Simulation summary

According to r2SCAN+rVV10, t-ZrO<sub>2</sub>:Er (P42/nmc) with 6.25% Er on the cation sublattice and 1.56% charge-compensating V_O on the O sublattice (ε<sub>xx</sub> = ε<sub>yy</sub> = +2% referred to the polar phase's (001) plane, this phase's own lowest-energy orientation, one SQS realization, Zr<sub>30</sub>Er<sub>2</sub>O<sub>63</sub>) (remark: the tetragonal cell is distorted, and is tetragonal only on average) has a mean Z* of Er of 3.96 e, a mean Z* of Zr of 5.30 e and a mean Z* of O of -2.65 e.